1. monoclinic SnSi5Ge6 (Cm, monoclinic), +1% axial strain in the [010] direction: rev-vdW-DF2 theoretical smallest direct gap 0.441 eV
2. trigonal lanthanum bismuth gallium oxide LaBiGa2O6 (P-3m1, trigonal): MS2 theoretical smallest direct gap 2.841 eV